compound	symmetry	theory	ΔHf [eV per atom]
LaTiAu₂Zn	No. 119	HSE06	-0.46
TaRh2	Cmmm	OFR2	-0.59
Mg₄BrClI₆	No. 8	r2SCAN+D3(BJ)	-1.60
Cd2Ge	Fm-3m	PET-MAD-S 1.6 (machine-learned potential)	0.11